| formula | symmetry | theory | Debye temperature from elastic constants [K] |
|---|---|---|---|
| AgBS2 | I-42d | DFT-PBEsol | 298.4 |
| Sc2TiGeO7 | Cm | DFT-PBEsol | 512.7 |
| CaMgPd2O6 | No. 38 | DFT-PBEsol | 384.0 |
| LaAuNiZn | No. 160 | DFT-PBEsol | 220.1 |